DFT results

DFT-r2SCAN predicts that tetragonal AsNiRh (space group P4/nmm) has a L* value of 77, a CIELAB a* (+ red, − green) of 4, a b* value of -2 and a chroma C* of 4.

DFT-r2SCAN predicts that monoclinic AuCaGaMg (space group C2/m) has a density of states at the Fermi level of 0.38 per eV per atom.